| Crystal | Symmetry | Functional | Result |
|---|---|---|---|
| iron palladium antimonide (Fe3PdSb8) | P2/m, #10 | r²SCAN | average Bader charge of Fe 0.05 e; average Bader charge of Pd -0.48 e; average Bader charge of Sb 0.04 e |
| PdC10N2H8I2Cl2 | P-1, #2 | r2SCAN+rVV10 | average Bader charge of N -1.26 e; average Bader charge of H 0.12 e; average Bader charge of Pd 0.78 e; average Bader charge of C 0.16 e; average Bader charge of I 0.19 e; average Bader charge of Cl -0.57 e |
| cesium sodium zirconium bromide (Cs2NaZrBr6) | Fm-3m, #225 | r2SCAN+rVV10 | average Bader charge of Cs 0.87 e; average Bader charge of Na 0.87 e; average Bader charge of Zr 1.93 e; average Bader charge of Br -0.76 e |
| K2SrCuN6O12 | Fmmm, #69 | r2SCAN+U | average Bader charge of K 0.92 e; average Bader charge of Sr 1.67 e; average Bader charge of Cu 1.08 e; average Bader charge of N 0.47 e; average Bader charge of O -0.62 e |
| La3Zn2Al3 intermetallic | Cmcm, #63 | r²SCAN | average Bader charge of La 1.23 e; average Bader charge of Zn -1.08 e; average Bader charge of Al -0.51 e |
| ordered Hf0.5Zr1.5C | P-3m1, #164 | r²SCAN | average Bader charge of Hf 0.89 e; average Bader charge of Zr 1.19 e; average Bader charge of C -2.23 e |
| ruthenium rhodium aluminum silicide (RuRhAlSi) | F-43m, #216 | r²SCAN | average Bader charge of Ru -1.41 e; average Bader charge of Rh -1.42 e; average Bader charge of Al 2.19 e; average Bader charge of Si 0.64 e |
| PtCu2Au3 intermetallic | C2/m, #12 | r²SCAN | average Bader charge of Pt -0.41 e; average Bader charge of Cu 0.36 e; average Bader charge of Au -0.10 e |